DFT results

Task: estimate the HSE result for an O vacancy near the interface of amorphous Al2O3 on amorphous SiO2 (5.9 Å into the amorphous SiO2 from interface 1, at a site bonded to 2 Si) (remark: one site in one model; one charge is only metastable; not converged with the cell's size; this method missed its lab check).
Answer: vertical transition level relative to the a-Al₂O₃ valence band maximum, q = -1 → 0 4.06 eV, lattice relaxation energy following the vertical -1 → 0 transition 1.46 eV and ΔQ (0/-1) 5.0 amu^½ Å